{"formula": "Hf2GeSiO8", "sg": "I-4, tetragonal", "xc": "mBJ", "remark": "doubtful", "hole effective mass (harmonic mean over directions) [m_e]": 1.775}